## reaction chd* → cyclo[CH2CHCHCHCHCH]* + H* on Ru(0001) precovered with 1.3 hfac per nm², 1.59 nm² cell, chd: 1,3-cyclohexadiene, hfac: hexafluoroacetylacetonate
r2SCAN+rVV10//rev-vdW-DF2 results
remark: the same calculation in rev-vdW-DF2 missed its lab check on clean surfaces' barriers
activation barrier from the adsorbed reactant: 0.06 eV